## a single Ta adatom on graphene
transition-state theory on PBEsol with r2SCAN+rVV10's prefactor results
remark: the same calculation in r2SCAN+rVV10 missed its lab check on barriers
k$_{hop}$ per path along the easiest direction (T = 25 °C): 0.56 s⁻¹
k$_{hop}$ per path along the easiest direction (T = 100 °C): 210 s⁻¹
k$_{hop}$ per path along the easiest direction (T = 250 °C): 170000 s⁻¹
k$_{hop}$ per path along the easiest direction (T = 400 °C): 7.2e+06 s⁻¹

## gaseous SnCl2(NH2)2⁺, doublet, cation of: diamidodichlorotin
ωB97X-D3(BJ) results
Sn partial atomic charge (Hirshfeld): 0.74 e
q$_{Hirshfeld}$ per Cl atom: -0.07 e
least positive Hirshfeld partial charge on an amido (NH2) ligand: -0.01 e
most positive Hirshfeld partial charge on a single amido (NH₂) ligand: 0.40 e
unpaired spin population on tin from Hirshfeld analysis: 0.03
Hirshfeld spin population per Cl atom: 0.01

## initially bare Ir(111), after adsorbing 7.9 I per nm², 0.76 nm² cell
r2SCAN+rVV10 results
initial-state mean Bader charge of the surface iridium atoms that go on to bond 1 added I: -0.07 e
⟨q$_{Bader}$⟩ after modification, surface Ir coordinated by 1 added I: -0.02 e
initial mean bond distance to back-bonded Ir neighbours, intact bonds, for surface Ir that takes up 1 added I: 2.699 angstrom
mean d(Ir–Ir) of intact back bonds, post-modification, surface Ir with 1 added I: 2.703 angstrom

## the gas-phase dissociative electron attachment e⁻ + V(O)Me → VO⁻ + CH3
r2SCAN-D4//ωB97X-D3(BJ) results
remark: not checked against measurements
thermochemical threshold E$_{th}$(0 K): 1.34 eV